Simulation summary

alpha-PbO2-type magnesium fluoride, fluorine vacancy by r2SCAN with HSE06 band edges => E(0/1+) - E_VBM 7.17 eV, E_CBM - E(0/1+) 2.49 eV, E(1−/0) - E_VBM 8.47 eV, E_CBM - E(1−/0) 1.20 eV
ZnSnSb2 (I-42d), Al on Sn's site by HSE06 => E(1−/0) - E_VBM 0.02 eV, E_CBM - E(1−/0) 0.56 eV
diamond (carbon), sulfur–hydrogen complex (S_C–H_i) by HSE06 => E(0/1+) - E_VBM 4.03 eV, E_CBM - E(0/1+) 1.27 eV, E(1−/0) - E_VBM 5.24 eV, E_CBM - E(1−/0) 0.06 eV
rock-salt SrSe (Fm-3m), interstitial Se by HSE06 => E(1+/2+) - E_VBM 0.24 eV, E_CBM - E(1+/2+) 2.82 eV, E(0/1+) - E_VBM 0.28 eV, E_CBM - E(0/1+) 2.79 eV, E(2−/0) - E_VBM 3.02 eV, E_CBM - E(2−/0) 0.04 eV
Ga4GeSb2Te (I-42m), antimony vacancy by DD-RSH-CAM (remark: further charges may be stable) => E(1−/1+) - E_VBM 0.43 eV, E_CBM - E(1−/1+) 0.49 eV, E(3−/1−) - E_VBM 0.91 eV, E_CBM - E(3−/1−) 0.02 eV
hexagonal lanthanum oxide (P-3m1), molybdenum replacing lanthanum by r2SCAN with HSE06 band edges => E(2+/3+) - E_VBM 2.54 eV, E_CBM - E(2+/3+) 2.74 eV, E(1+/2+) - E_VBM 3.16 eV, E_CBM - E(1+/2+) 2.13 eV, E(2−/1−) - E_VBM 3.99 eV, E_CBM - E(2−/1−) 1.30 eV
Ca2AuSb (Fm-3m), gold vacancy by r2SCAN+rVV10 with HSE06 band edges => E(0/1+) - E_VBM 0.36 eV, E_CBM - E(0/1+) 0.00 eV
GaAlO3 (R32), oxygen vacancy, atomic position 9e: 0.71, 0, 0.5 by DD-RSH-CAM (remark: further charges may be stable) => E(0/2+) - E_VBM 4.36 eV, E_CBM - E(0/2+) 3.32 eV, E(1−/0) - E_VBM 7.30 eV, E_CBM - E(1−/0) 0.38 eV, E(2−/1−) - E_VBM 7.34 eV, E_CBM - E(2−/1−) 0.33 eV